First-principles data

crystal	space group	case	functional	remark	ideal biaxial strength (first peak of the true stress) [GPa]	engineering biaxial strain at the peak stress [%]
WC	P-6m2	WC-type, equibiaxial tensile strain in the (11-20) plane, relaxed along the plane normal	PBEsol	not checked against measurements; in r2SCAN an instability sets in before the peak	69.8	14